DFT results

With r²SCAN, we obtain for Zn on Ga's site next to interstitial Be in wurtzite GaN in P63mc (charge +1, Cs symmetry, local vibrational mode: the 3rd highest of 7, in a phonon gap) a mode kinetic energy fraction on N at 1.65 Å from the defect Be atom (higher value of 2 such neighbors) of 0.26, a mode kinetic energy fraction on N at 1.65 Å from the defect Be atom (lower value of 2 such neighbors) of 0.25, a fraction of the mode's kinetic energy on one N atom 1.75 Å from the defect Be atom of 0.13, a fraction of the mode's kinetic energy localized on the defect's Be atom of 0.11 and a kinetic energy fraction of the mode localized on a N atom near the defect of 0.07.